At the r2SCAN meta-GGA level, an O atom (bonded to 3 In; 3.23 Å from the defect) at an O vacancy holding two H (charge 0; as two H on metals; the missing O was bonded to 2 In and 1 Zn; nearest metals Zn at 1.9 Å, In at 2.0 Å, In at 2.1 Å, In at 3.1 Å and In at 3.4 Å) in amorphous In-Zn oxide (In:Zn = 1:1) (remark: not checked against measurements; a learned potential made the glass; includes a lasting rearrangement of the glass; with the core hole its sign may differ) shows an initial-state O 1s binding energy relative to the average for oxygen in the defect-free film of -0.24 eV and a defect-induced initial-state shift in the O 1s binding energy of the same atom of -0.05 eV.
According to transition-state theory on CCSD(T)//PBE0-D3(BJ), the gas-phase reaction Be(NMe2)2 → BeH(NMe2) + MeN=CH2 (remark: not checked against measurements; the saddle lies below the separated products) has a log10 k∞ (s⁻¹) at 200 °C of -5.4, a log10 k∞ (s⁻¹) at 300 °C of -2.0 and a log10 k∞ (s⁻¹) at 400 °C of 0.4.
At the ωB97M-V//ωB97X-D3(BJ) level, SiOClBr⁻(g) → SiClBr⁻(g) + O(g) (remark: not checked against measurements) shows a ΔE of dissociation at 0 K of 5.98 eV.
According to r²SCAN+rVV10, wurtzite GaN with Be on 2.08% of the cation sites and O on 2.08% of the anion sites (stress-free, one quasi-random Ga47BeN47O cell, single domain) has a clamped-ion term e33^(0) of -0.86 C/m², an internal-relaxation part of the piezoelectric stress coefficient e33 of 1.68 C/m² and a clamped-ion elastic modulus C33 of 466 GPa.